Computed values

We ran GGA-PBEsol on tetragonal ordered Ba$_{0.5}$Sr$_{0.5}$TiO$_3$ [#99] (+3% biaxial strain in the (001) plane) (remark: doubtful) and found that its hole effective mass (harmonic mean over directions) is 1.187 m_e.
When trigonal gold gallium sulfide (AuGaS$_2$) [#164] is calculated with GGA-PBEsol, the mean atomic volume is 17.5 Å³/atom.
We ran GGA-PBE on Ba2ScNbO6 [Pmm2] (remark: doubtful) and found that its calculated direct band gap is 1.582 eV.
We ran GGA-PBEsol on tetragonal ordered Cd$_{0.5}$Hg$_{0.5}$S [#115] (remark: without LO-TO splitting) and found that its highest phonon wavenumber at q = 0 (without LO–TO splitting) is 279 cm^-1.
When gamma-copper monobromide [#216] is calculated with GGA-PBEsol, the unit cell dimension a is 5.589 Å, the ρ is 5.457 g/cm^3, the mean nearest-neighbour (NN) spacing is 2.420 Å, the minimum first-shell distance around Br is 2.420 Å and the d$_{max}$ from Br to its first coordination shell is 2.420 Å. As measured, it has a = 5.7 Å (cF8) and a density of 5.17 g/cm³ (zincblende).
When a free-standing 2D crystal of SnSSe is calculated with PET-OMAD-S (machine-learned potential) (remark: without LO-TO splitting), the highest phonon wavenumber at q = 0 (without LO–TO splitting) is 321 cm^-1.
We ran GGA-PBEsol on monoclinic ordered ZnGe$_{0.5}$Si$_{0.5}$N$_2$ [#4] (+3% biaxial strain in the (001) plane, other dimensions held) and found that its calculated direct band gap is 2.211 eV.
We ran MACE-MPA-0 (machine-learned potential) on hcp copper [#194] (+3% biaxial strain in the (11-20) plane, other dimensions held) and found that its lowest zone-centre optic mode frequency (negative when imaginary) is 87.38 cm^-1.
When gallium monophosphide (on the lattice of AlP) is calculated with GW (G0W0 from PBE), the calculated direct band gap is 2.590 eV. In experiments on unstrained GaP (F-43m), the smallest direct gap is 2.88 eV (0 K, optical absorption).
When rhombohedral Ta$_2$CAl [#166] is calculated with GGA-PBE, the electronic density of states near the Fermi level (within about 0.2 eV) is 0.648 states/eV per atom and the average electron speed at the Fermi level is 4.090 10⁵ m/s.
When CrPdOSe [Cm] (+3.38% shear strain between [010] and [100]) is calculated with DFT-LDA, the mean nearest-neighbour (NN) spacing is 2.057 Å, the minimum first-shell distance around Se is 2.335 Å and the d$_{max}$ from Se to its first coordination shell is 2.427 Å.
When tetragonal lutetium sulfide (LuS$_2$) [#129] is calculated with GGA-PBEsol, the calculated bandgap is 0.00 eV.
We ran GGA-PBEsol on ScCu2InO4 [C2/m] (+2% biaxial strain in the (010) plane) (remark: doubtful) and found that its hole effective mass (harmonic mean over directions) is 4.482 m_e.
We ran PET-MAD-S 1.6 (machine-learned potential) on orthorhombic hafnium disilicide [#70] (remark: without LO-TO splitting) and found that its highest phonon wavenumber at q = 0 (without LO–TO splitting) is 349 cm^-1.
When tetragonal potassium trifluorocobaltate(II) [#123] (at 1.5 GPa) is calculated with HSE, the magnetization M is 0.00 Bohr magnetons per atom.
When trigonal ordered WS$_{1.75}$Se$_{0.25}$ [#156] (-0.5% biaxial strain in the (0001) plane) is calculated with HSE06@PBE, the calculated bandgap is 1.22 eV.